Computed values

gaseous GaMe(nBu), name: butyl(methyl)gallium; binary-encounter-Bethe (BEB) theory on G0W0 levels//ωB97X-D3(BJ) (remark: not checked against measurements); Maxwellian-averaged ionization rate coefficient at an electron temperature of 2 eV 9.2e-16 m³/s; Maxwellian-averaged ionization rate coefficient at an electron temperature of 3 eV 5.4e-15 m³/s; Maxwellian-averaged ionization rate coefficient at an electron temperature of 5 eV 2.9e-14 m³/s; Maxwellian-averaged ionization rate coefficient at an electron temperature of 10 eV 1.4e-13 m³/s
a-InZnO (In:Zn = 1:5), Zn atom (neighbours O at 1.93, 2.02 and 2.02 Å; H at 1.67 Å; nearest metal Zn at 2.70 Å; 1.67 Å from the defect) at an O vacancy holding one H (charge 0; as H on metal; the missing O was bonded to 2 In and 1 Zn; nearest metals Zn at 2.0 Å, In at 2.1 Å, In at 2.6 Å, Zn at 2.8 Å and Zn at 3.0 Å); LAK on r²SCAN geometries (remark: not checked against measurements; a learned potential made the glass; it may ionize in a larger cell; the isotropic part lacks core polarization; this form is never the stable one in HSE06); A_iso(⁶⁷Zn) 91.0 MHz; zinc-67 principal hyperfine parameter A of smallest magnitude 86.0 MHz; zinc-67 principal hyperfine parameter A of intermediate magnitude 87.0 MHz; ⁶⁷Zn HFC tensor principal value of greatest magnitude 100 MHz
HfZrO4 (Pc), C on O's site next to Ga on Hf's site, polar orthorhombic phase, Hf and Zr in alternate (001) planes, charge 0, spin 1/2, on the O site with 2 Hf and 1 Zr at a mean 2.11 Å, about C1 symmetry, nucleus: O with 2 Zr at 2.03 to 2.16 Å and 1 Hf at 2.07 Å, 2.7 Å from the atom with the most spin; r²SCAN on HSE06 geometries (remark: this charge is never the stable one; in a test radical the isotropic part was over 25% off the all-electron value); a_iso(¹⁷O) -14.3 MHz; A_dip(¹⁷O) (A∥ = A_iso + 2A_dip) -5.22 MHz
Mo/β-Si3N4(0001) (single adatom, clean surface); r²SCAN+rVV10 (remark: the surface is metastable, as it has a lower form); d_min(adatom–N) at the saddle point of the lowest-energy hopping path 1.76 angstrom; height above the topmost atom of the clean surface at the saddle point of the lowest-barrier hop 1.23 angstrom; Bader charge at the saddle point of the lowest-barrier hop 0.93 e; size of the adatom's Hirshfeld spin moment at the activated state of the easiest hop 2.69 Bohr magnetons
Mg4 cluster adsorbed on the bare theta-TaN(0001) surface with Ta termination, most stable structure located, not reacted with the substrate; r²SCAN+rVV10 (remark: this method missed its lab check; the program warned about an electronic state; the slab's magnetism may be an artefact); −E_form per atom of the adsorbed cluster, relative to isolated adatoms (positive = stable) -0.15 eV; ΔE for detaching one adatom to infinite separation on the surface -0.19 eV; formation energy per atom relative to the bulk metal -0.67 eV; average binding energy per atom of the supported cluster, free-atom reference (positive = bound) 2.49 eV; energy to split into supported clusters of 2 and 2 atoms -0.13 eV
oxidative addition RhCl(PF3)(g) + CH3OH(g) → RhH(CH3O)Cl(PF3)(g); ωB97X-D3(BJ); O···H distance for the cleaved bond in the product 2.58 angstrom; O–H Mayer bond order in the product (broken bond) 0.02; newly formed Rh–O bond distance in the product 1.89 angstrom; Mayer bond order of the new Rh-O bond in the product 0.81; newly formed Rh–H bond distance in the product 1.50 angstrom; Mayer bond order of the new Rh-H bond in the product 0.91
H diffusion along the coincidence interface of Cu(111) with Ta-terminated WC-type TaN(0001), 4:3 coincidence cell, rotation angle 30°, TaN strained by -0.6% and -0.6%; GGA-PBEsol (remark: the same calculation in r2SCAN missed its lab check; an idealized interface); diffusion activation energy along [-101], including any defect formation 0.47 eV; diffusion activation energy along [1-21], including any defect formation 0.47 eV; change in diffusion activation energy from bulk to boundary (direction of lowest activation energy) 0.07 eV; lowest grain-boundary diffusion activation energy relative to bulk, including the segregation energy -0.50 eV
reactant complex of the gas-phase oxidative addition Ir(hfac)(CO) + N2H4 → Ir(hfac)(NH2)2(CO), singlet; hfac: hexafluoroacetylacetonate; ωB97M-V//ωB97X-D3(BJ) (remark: not checked against measurements); ΔH_298 with respect to the isolated reactants -224.6 kJ mol⁻¹
wurtzite ZnO(10-10) bearing 11.9 F per nm² after fluorination, N atom (bonded to 2 C and Si, and to Zn of the surface) of intact adsorbed SiMe3(NMe2), θ = 0.75 nm⁻²; PBEsol ΔSCF on r²SCAN+rVV10 geometries (remark: not checked against measurements; the surface is metastable, as it has a lower form; a bond of the surface opens); N 1s core-electron binding energy (CEBE) relative to that of N with 2 C and one Si as bonded neighbours in the free Me3SiNMe2 molecule 2.23 eV
(101)-oriented α-cristobalite SiO2 with a single-silanol surface concentration of 4.9 × 10¹⁴ cm⁻², Se atom (in C3H9ClSbSeSi; bonded to Si and Sb; accepting an H bond from O) of the adsorbed product of the step O-SbCl2* + Se(SiMe3)2 → O-SbCl(Se(SiMe3))* + SiMe3Cl (earlier: SbCl3 binds at O-H and loses Cl as HCl), θ = 0.61 nm⁻²; r²SCAN on r²SCAN+rVV10 geometries (remark: the product may have lower forms); atoms-in-molecules (AIM) charge on Se in the ground state -0.96 e
interstitial H in amorphous In-Ga-Zn-O with an In:Ga:Zn atomic ratio of 1:4:1, 174-atom supercell, sample 5, EF at the CBM, referenced to ½H2; HSE (remark: a learned potential made the glass; not checked against measurements); ΔEf of OH adjacent to two trapped electrons at its lowest-energy site (q = -1) 0.10 eV
aqueous [WOCl2(OH)2(H2O)]⁻/[WCl2(OH)4]²⁻ couple; r²SCAN-D4/SMD//B3LYP-D4 with no outer waters and a literature proton hydration energy (remark: the same calculation in ωB97M-V/SMD missed its lab check; the method's mean absolute error on like measurements is 0.26 V); standard reduction potential vs. SHE -1.51 V